Computed values

We ran rev-vdW-DF2 on atomic H adsorbed on Ir(211) precovered with 3.7 O per nm² (1.09 nm² cell) and found that its net Bader charge of the adsorbate is -0.12 e, its ΔΦ (after minus before adsorption) is 0.04 eV and its highest harmonic vibrational frequency of the adsorbate is 1436 cm⁻¹.
When a Zn atom (with a share of the trapped electrons; neighbours O at 1.92, 2.04 and 2.10 Å; nearest metal In at 2.52 Å; 4.68 Å from the defect) at an O vacancy holding one H (charge -1; as H on metal; the missing O was bonded to 1 In, 1 Ga and 2 Zn; nearest metals Ga at 1.5 Å, Zn at 1.9 Å, Zn at 2.6 Å, In at 2.7 Å and Ga at 3.6 Å) in amorphous In-Ga-Zn oxide (In:Ga:Zn = 1:3:2) is calculated with r²SCAN (remark: not checked against measurements; a learned potential made the glass; it may ionize in a larger cell; metals trap two of the electrons, and in HSE06 such forms are almost never as stable as charge +1; without the cell's charged background, about 0.2 eV higher per unit of positive charge; with the core hole its sign may differ), the Zn 1s binding energy shift without final-state effects, relative to the Zn average in the defect-free film is 0.49 eV and the initial-state ΔBE(Zn 1s) vs. the same atom without the defect is 0.01 eV.